Calculated properties

HCl-treated Si(110) (starting termination of one H per top Si, uptake of 4.8 HCl per nm²), recoil ejection of Cl from the surface, kick along the outward normal to the Cl atom, which has 1 Cl-Si bond to the surface and is outermost, 1.25 nm² cell at 0 K by r2SCAN (remark: Bader's method divides the host's own bonds unreliably) -> mean Bader charge ⟨q_Si⟩ of its bonding partners before the recoil 1.98 e